DFT results

Task: estimate the HSE06 result for Hg on Si's site in 4H-SiC [P63mc] (4H polytype, charge -1, spin 1/2, on the hexagonal site of Si, about C1 symmetry, nucleus: Si with 4 C at 1.84 to 1.90 Å, 1.84 Å from the atom with the most spin, mean of 2 alike) (remark: the isotropic part lacks core polarization).
Answer: isotropic ²⁹Si hyperfine coupling a 20.9 MHz and axial ²⁹Si hyperfine coupling b (A∥ = a + 2b) -0.24 MHz

Q: What does r²SCAN on HSE06 geometries give for Sn on Si's site next to interstitial Ni in diamond cubic Si [Fd-3m] (charge +1, spin 1/2, about Cs symmetry, nucleus: Si with 4 Si at 2.36 Å, 5.9 Å from the atom with the most spin, mean of 2 alike) (remark: sensitive to the k-mesh; the isotropic part lacks core polarization)?
A: The isotropic ²⁹Si hyperfine coupling a is -6.12 MHz and the axial ²⁹Si hyperfine coupling b (A∥ = a + 2b) is -2.48 MHz.